| Formula | Symmetry | System | Theory | Remark | Result |
|---|---|---|---|---|---|
| alpha-quartz germania | - | Hf$_{\mathrm{Ge}}$-P$_{\mathrm{Ge}}$ complex | HSE06 hybrid DFT | the host may rearrange around Hf_Ge–P_Ge(-1) | metastable trap level E$_{t}$ − E$_{v}$ (−1/0) 4.76 eV; metastable trap depth E$_{c}$ − E$_{t}$ (−1/0) 0.71 eV |
| α-Al2O3 | R-3c | Cl on O's site next to Mg on Al's site | r2SCAN meta-GGA | - | metastable trap level E$_{t}$ − E$_{v}$ (+1/+2) -0.07 eV; metastable trap level E$_{t}$ − E$_{v}$ (0/+1) -0.08 eV |